Calculated properties

1. clean Ru(0001) surface, band of the wag of H bonded to Ru and Si (2 modes per cell) at the reacting site before the step SiH2Cl* → SiH2* + Cl* (earlier: SiH2Cl2 dissociates at its bond to Cl), supercell cross-section 1.0 nm²: r²SCAN+rVV10 (remark: such values missed their lab check in r2SCAN+rVV10; two H had left the Si atom beforehand, which the equation doesn't show) harmonic wavenumber of the band's lowest mode 376 cm-1, harmonic wavenumber of the band's highest mode 404 cm-1